Calculated properties

H_i near the m-ZrO2(001)/a-SiO2 interface, 4.7 Å from interface 1 on the monoclinic ZrO2 side, bound to 1 O in charge state +1 and 3 Zr in charge state -1 by TASK (remark: one site in one model; the same calculation in HSE06 missed its lab check) -> defect level (+1/-1) measured from the valence band edge of monoclinic ZrO2 3.51 eV